Simulation summary

According to r2SCAN, a hydrogen–carbon defect pair (Hᵢ–Cᵢ) in 4H-SiC (N↑ − N↓ equivalent to 0 μB at q = +1 and 1 μB at q = 0) has a mass-weighted structural difference ΔQ = (Σ mi ΔR_i²)^½ between charge states +1 and 0 of 0.68 amu^½ Å and a largest shift in atomic position between the relaxed +1 and 0 charge states of 0.06 Å.

According to HSE06, Sc on Hf's site near the interface of amorphous HfO2 on amorphous InGaZn4O7 (0.7 Å into the amorphous HfO2 from interface 1, at a site bonded to 5 O) (remark: one site in one model; a metastable level; this method missed its lab check; includes rebonding) has a mass-weighted atomic displacement on charge capture or emission, ΔQ (0/-1) of 9.2 amu^½ Å.

According to HSE06, a tin–gallium defect pair (Sn_Si–Ga_Si) in Si (N↑ − N↓ equivalent to 1 μB at q = 0 and 0 μB at q = -1) (remark: the pair isn't bound at some charges) has a mass-weighted structural difference ΔQ = (Σ mi ΔR_i²)^½ between charge states 0 and -1 of 1.36 amu^½ Å and a largest shift in atomic position between the relaxed 0 and -1 charge states of 0.07 Å.

At the r2SCAN level, a hydrogen–nitrogen defect pair (Hᵢ–N_O) in ZnGaInO₄ (space group #10) (cation-ordered structure, O site coordinated by 2 Ga + 2 Zn, average distance 2.03 Å, total magnetic moment 1 μB for q = +3 and 0 μB for q = +2, metastable configuration for q = +2) (remark: one charge is never the lowest (negative U); the pair isn't bound at some charges; one charge would lose its carrier to a band) shows a mass-weighted structural difference ΔQ = (Σ mi ΔR_i²)^½ between charge states +3 and +2 of 3.14 amu^½ Å and a largest shift in atomic position between the relaxed +3 and +2 charge states of 0.24 Å.

According to HISS, N on O's site in HfO2 (space group Pca21) (on the O site with 4 Hf neighbours at a mean 2.18 Å, net spin 1 μB at charge 0 and 0 μB at charge -1, in a metastable form at charge 0) has a mass-weighted structural difference ΔQ = (Σ mi ΔR_i²)^½ between charge states 0 and -1 of 3.34 amu^½ Å and a largest shift in atomic position between the relaxed 0 and -1 charge states of 0.13 Å.

According to r2SCAN, a vacancy–phosphorus defect pair (V_Si–P_Si) in quartz (SiO₂) (space group #154) (N↑ − N↓ equivalent to 2 μB at q = +1 and 1 μB at q = 0) has a mass-weighted structural difference ΔQ = (Σ mi ΔR_i²)^½ between charge states +1 and 0 of 8.10 amu^½ Å and a largest shift in atomic position between the relaxed +1 and 0 charge states of 1.19 Å.